Calculated properties

PtRuS₄ (space group Cmmm), on the lattice of RuSnS4 by PBEsol => mean distance to the nearest neighbour 2.412 Å, mean distance from the Pt site to its 6 nearest neighbours 2.460 Å
ordered Ba₀.₅Sr₀.₅TiO₃ (space group P4/mmm), on the lattice of BaSrZr2O6 by PBEsol => mean distance to the nearest neighbour 2.235 Å, mean distance from the Ti site to its 6 nearest neighbours 2.081 Å
InTe (space group R3m), on the lattice of InSe by PBE+D3(BJ) => mean distance to the nearest neighbour 2.726 Å, mean distance from the Te site to its 3 nearest neighbours 2.771 Å
GaTlZnO₄ (space group R3m), +2.25% biaxial strain in the (10-10) plane, other dimensions held by PBEsol => mean distance to the nearest neighbour 2.030 Å, shortest distance from Ga to its first shell of neighbours 1.967 Å, longest distance from Ga to its first shell of neighbours 1.989 Å